With DFT (PBEsol), we obtain for Al3BN2P2 (space group P3m1) a bulk modulus K of 139 GPa.

Calculations on Ti$_2$TaNb$_3$Mn$_6$ (space group I4mm) with MACE-MPA-0 (machine-learned potential) yield a bulk modulus K of 226 GPa.

With PET-MAD-S 1.6 (machine-learned potential), we obtain for Sr$_2$AuCu (space group P2$_1$/m) a bulk modulus K of 36 GPa.

Calculations on Ga$_4$TeSe$_2$S (space group P2/m) with PET-MAD-S 1.6+D3(BJ) (machine-learned potential) yield a bulk modulus K of 31 GPa.